Calculated properties

1. Ga3AlN2P2 (Cmm2): HSE06 mean electron mass 0.16 electron masses
2. CsBeAs (P-6m2): PBEsol elastic constant C13 7.10 GPa, elastic constant C33 79.32 GPa, elastic constant C44 17.19 GPa, Poisson's ratio (Hill average) 0.213, longitudinal speed of sound in a polycrystal 4.043 km/s, transverse speed of sound in a polycrystal 2.441 km/s
3. Rb2Li2TeSe (Imma): mBEEF mean electron mass 0.31 electron masses
4. Sr3YO (Pm-3m): SevenNet-l3i5 (machine-learned potential) energy of formation -0.85 eV per atom
5. CsTlLi2Sn2S4 (Cm): HSE06 (remark: doubtful: it relaxed to a cell whose proportions differ from the given one's by over 8%; without LO-TO splitting) top optical phonon 445 cm⁻¹
6. LaYH4 (P4/mmm), m/n superlattice, m = 1, n = 1: PBEsol resistivity at 300 K 17.7 μΩ cm
7. IrAgCu2Al4 (P3m1): PBEsol bulk modulus 137 GPa
8. VTa5Pt2 (P-4m2): PBEsol+SOC net moment 0.06 μB per atom
9. Ag2AuCoO4 (Pm), cell parameters taken from Na2AuCoO4: HSE06 largest spin moment on one atom 1.794 μB
10. Ru3Rh (Pm-3m): HSE06 calculated band gap 0.00 eV
11. ZrSn6 (Fm-3m): AM05 (remark: doubtful: the k-mesh, or the interpolation on it, may be too coarse) density of states within about 0.2 eV of the Fermi level 0.687 states/eV per atom
12. tetragonal yttrium dicarbide (I4/mmm), +2% strain along the [110] axis, no transverse cell relaxation: N12 density of states within about 0.2 eV of the Fermi level 0.259 states/eV per atom, mean Fermi velocity 9.168 10⁵ m/s, energy relative to the unstrained cell 3.528 meV/atom, uniaxial stress, positive in tension 4.041 GPa